DFT results

When Ba2Ga3Si (space group P6/mmm) (-2% biaxial strain in the (11-20) plane) is calculated with HISS, the computed bandgap is 0.00 eV. We ran r2SCAN0 on tetragonal Bi2 Ca3 O2 Sr2 (space group P-4m2, No. 115) and found that its computed bandgap is 2.23 eV.